Calculated properties

- AlN (wurtzite), Ca content 8.33% and Hf content 8.33% of cation sites, zero pressure, one Al40Ca4Hf4N48 SQS: LDA longitudinal acoustic velocity along c (open circuit) 8.68 km/s
- B-doped wurtzite Al0.75Sc0.25N with B on 8.33% of cation sites, film orientation (0001), -1% biaxial strain, Al32Sc12B4N48 simulation cell, one quasi-random structure: r²SCAN (remark: not checked against measurements) longitudinal acoustic velocity along c (open circuit) 9.56 km/s